rhombohedral Cr3Mo3Ge2 (space group R32, No. 155), SL with (m, n) = (1, 1) by GGA-PBEsol => atomic volume 13 Å3/atom
tetragonal MnAg4ZnAl2 (space group P4/mmm, No. 123) by PET-OMat-S (machine-learned potential) => atomic volume 16 Å3/atom
trigonal Co2PdNi3 (space group P3m1, No. 156) by EAM (force field) => atomic volume 12 Å3/atom
tetragonal HfTiV6 (space group P4mm, No. 99), SL with (m, n) = (1, 1) by PET-MAD-S 1.6 (machine-learned potential) => atomic volume 15 Å3/atom
tetragonal ScSeF (space group P4/nmm, No. 129) by r²SCAN => atomic volume 15 Å3/atom
tetragonal MoPd3 (space group I4/mmm, No. 139) by r²SCAN => atomic volume 15 Å3/atom
hexagonal Hf2Ru2SiGe (space group P-6m2, No. 187), SL with (m, n) = (1, 1) by optB88-vdW => atomic volume 17 Å3/atom
monoclinic Li2GeSe3 (space group Cc, No. 9) by GGA-PBEsol => atomic volume 23 Å3/atom
cubic NbNi2 (space group Fd-3m, No. 227) by r²SCAN => atomic volume 13 Å3/atom
orthorhombic BaCaAg4 (space group Pmmm, No. 47), SL with (m, n) = (1, 1) by PBEsol+D3(BJ) (remark: doubtful: it relaxed to a cell whose proportions differ from the given one's by over 8%) => atomic volume 23 Å3/atom
hexagonal Rb2AgCuTe2 (space group P-6m2, No. 187) by r²SCAN => atomic volume 33 Å3/atom
MgAlGaSe4 (space group P222), 3 + 3 superlattice by PET-OMAD-S (machine-learned potential) => atomic volume 25 Å3/atom
orthorhombic CuInSeS (space group Pmm2, No. 25), SL with (m, n) = (1, 1) by DFT-LDA => atomic volume 22 Å3/atom
tetragonal AgAu (space group P4/nmm, No. 129), SL with (m, n) = (4, 4) by GGA-PBEsol => atomic volume 17 Å3/atom
WVS4 (space group Cmm2) by r²SCAN+D3(BJ) => atomic volume 18 Å3/atom
tetragonal GdTi2Ir2 (space group I4/mmm, No. 139) by GGA-PBEsol => atomic volume 19 Å3/atom